Simulation summary

At the optB88-vdW on rev-vdW-DF2 geometries level, an ordered monolayer of the phosphonic acid C12H27O3P (R-PO(OH)2 → RPO3H* + H*, R = dodecyl, H* on a surface anion) on alpha-phase Al₂O₃ with a clean exposed (0001) plane (coverage 2.56 molecules nm⁻², 1 per surface cell) (remark: this kind of calculation missed its lab check; such changes were mostly too negative; protons moved, so the layer isn't quite the equation's product; includes a rearrangement of the surface) shows a work function shift ΔΦ on coating (vacuum-level step, excluding band bending) of -0.33 eV.

At the r²SCAN+rVV10 level, the band of the rock of CH3 bonded to N (the 2nd highest in wavenumber of 3 such; 3 modes per cell) at the reacting site after the step O-H* + Hf(NMe2)4 → O-Hf(NMe2)3* + HNMe2 on Ge(100)-(2×1):H,OH (one of each per dimer, OH at the same end of every dimer in a row) (lateral cell size 1.3 nm²) (remark: the product may have lower forms) shows a harmonic freq. (intensity-weighted avg.) of 1156 1/cm and a harmonic wavenumber after deuteration (H → D) of 927 1/cm.